Calculated properties

With band alignment in G0W0 (on r2SCAN's bands), we obtain for the (11-20) surface of CdAlSbTe (R3m) (against: CdTe) an E$_{vac}$ − E$_{VBM}$ at the G0W0 level of 5.88 eV, a G₀W₀ CBO vs. CdTe of 0.62 eV, a G0W0 valence band offset (hole barrier) from CdTe of -0.41 eV and a lower of the electron and hole barriers from CdTe (G0W0) of -0.41 eV.
Calculations on the (312) surface of Zn4BeS5 (I-4) (against: water) with band alignment in G0W0 (on r2SCAN's bands) yield an E$_{vac}$ − E$_{VBM}$ at the G0W0 level of 7.45 eV, a G0W0 driving force for photocatalytic hydrogen evolution at pH 7 of 0.86 eV, a G0W0 driving force for oxygen evolution at pH 7 of 2.20 eV and a lesser of the water reduction and oxidation margins at pH 7 from G_0W_0 band edges of the most stable face of 0.86 eV.
With band alignment in G0W0 (on r2SCAN's bands), we obtain for the (01-12) surface of ilmenite NaBiO3 (R-3) (against: water) an E$_{vac}$ − E$_{VBM}$ at the G0W0 level of 8.37 eV, an EA (G0W0) of 5.31 eV, a G0W0 driving force for photocatalytic hydrogen evolution at pH 7 of -1.28 eV, a G0W0 driving force for oxygen evolution at pH 7 of 3.11 eV and a G0W0 min(HER margin, OER margin) at pH = 7 of -1.28 eV.
Calculations on the monoclinic La$_2$GaN$_3$ (010) surface (C2/c) with band alignment in G0W0 (on r2SCAN's bands) (remark: about 1.5 eV more on a face of like energy) yield an E$_{vac}$ − E$_{VBM}$ at the G0W0 level of 3.04 eV and an EA (G0W0, most stable surface) of 0.37 eV.
Calculations on the monoclinic WSb$_2$O$_6$ (11$\bar{1}$) surface (C2/m) with band alignment in G0W0 (on r2SCAN's bands) (remark: a learned potential puts a cut that couldn't be used 0.06 J/m² lower; the crystal distorts in a learned potential) yield an E$_{vac}$ − E$_{VBM}$ at the G0W0 level of 7.14 eV and an EA (G0W0, most stable surface) of 4.06 eV.
Calculations on the monoclinic Bi$_3$SbTe$_6$ (10$\bar{2}$) surface (P2$_1$/m) with band alignment in G0W0 (on r2SCAN's bands) yield an E$_{vac}$ − E$_{VBM}$ at the G0W0 level of 5.67 eV and an EA (G0W0, most stable surface) of 4.67 eV.
Calculations on the orthorhombic Ga$_2$MoO$_6$ (010) surface (Pbcn) with band alignment in G0W0 (on r2SCAN's bands) yield an E$_{vac}$ − E$_{VBM}$ at the G0W0 level of 7.39 eV and an EA (G0W0, most stable surface) of 4.12 eV.
With band alignment in G0W0 (on r2SCAN's bands), we obtain for the triclinic Bi$_3$InTa$_4$O$_{16}$ (001) surface (P1) (remark: from the mean of two faces 0.4 eV apart) an E$_{vac}$ − E$_{VBM}$ at the G0W0 level of 6.87 eV, an EA (G0W0) of 2.40 eV, a G0W0 hole injection barrier from CdTe at the lowest-energy surface of 0.58 eV, a lower of the electron and hole barriers from CdTe (G0W0) of 0.58 eV and a conduction-band discontinuity ΔE$_C$ with respect to CdTe (one-shot GW, lowest-energy surface) of 2.09 eV.
With band alignment in G0W0 (on r2SCAN's bands), we obtain for the triclinic SrY$_2$Si$_3$O$_{10}$ (010) surface (P$\bar{1}$) (atoms: as cut) an E$_{vac}$ − E$_{VBM}$ at the G0W0 level of 8.09 eV and an EA (G0W0) of 0.04 eV.
With band alignment in G0W0 (on r2SCAN's bands), we obtain for the pyrochlore Y$_2$Ti$_2$O$_7$ (110) surface (Fd$\bar{3}$m) (atoms: as cut) an E$_{vac}$ − E$_{VBM}$ at the G0W0 level of 6.69 eV and an EA (G0W0) of 1.86 eV.
Calculations on the (010) surface of CdZn2S3 (Cc) with band alignment in G0W0 (on r2SCAN's bands) yield an E$_{vac}$ − E$_{VBM}$ at the G0W0 level of 7.22 eV, an EA (G0W0) of 4.07 eV, a G0W0 driving force for photocatalytic hydrogen evolution at pH 7 of -0.04 eV, a G0W0 driving force for oxygen evolution at pH 7 of 1.96 eV and a lesser of the water reduction and oxidation margins at pH 7 from G_0W_0 band edges of the most stable face of -0.04 eV.
With band alignment in G0W0 (on r2SCAN's bands), we obtain for the (110) surface of MgZn2S3 (Cmc21) (against: water) an E$_{vac}$ − E$_{VBM}$ at the G0W0 level of 7.57 eV, an EA (G0W0) of 3.19 eV, a G0W0 driving force for photocatalytic hydrogen evolution at pH 7 of 0.84 eV, a G0W0 driving force for oxygen evolution at pH 7 of 2.32 eV and a G0W0 min(HER margin, OER margin) at pH = 7 of 0.84 eV.
With band alignment in G0W0 (on r2SCAN's bands), we obtain for the monoclinic NaBiO$_2$ (010) surface (C2/c) an E$_{vac}$ − E$_{VBM}$ at the G0W0 level of 5.05 eV, an EA (G0W0) of 2.65 eV, a G0W0 driving force for photocatalytic hydrogen evolution at pH 7 of 1.37 eV, a G0W0 driving force for oxygen evolution at pH 7 of -0.21 eV and a lesser of the water reduction and oxidation margins at pH 7 from G_0W_0 band edges of the most stable face of -0.21 eV.
Calculations on the orthorhombic BiScO$_4$ (010) surface (Cmmm) (against: Si) with band alignment in G0W0 (on r2SCAN's bands) yield an E$_{vac}$ − E$_{VBM}$ at the G0W0 level of 8.70 eV, an EA (G0W0) of 6.73 eV, a ΔE$_c$ relative to Si (G₀W₀, lowest-energy surface) of -2.11 eV, a G0W0 hole injection barrier from silicon at the most stable surface of 2.76 eV and a G0W0 min(CBO, VBO) vs. Si of -2.11 eV.